First-principles data

r²SCAN gives BaSrCuO2Se (#139) ((001) plane strained biaxially by +1.5%) an a of 5.699 Å, a cell length c of 14.37 Å, a density of 5.685 g/cc, a mean nearest-neighbour (NN) spacing of 2.455 Å, a d_min(Ba–first shell) of 2.720 Å and a longest Ba–X distance (X = first-shell neighbor) of 2.720 Å.
Experimentally, Mg2SiO4 (forsterite, Pnma) has a density of 3.214 g/cm³ (298 K, theoretical, from X-ray diffraction). r²SCAN gives Mg2SiO4 (#122) an a of 6.934 Å, a cell length c of 6.444 Å, a density of 3.017 g/cc, a mean nearest-neighbour (NN) spacing of 1.732 Å, a d_min(O–first shell) of 1.635 Å and a longest O–X distance (X = first-shell neighbor) of 1.635 Å.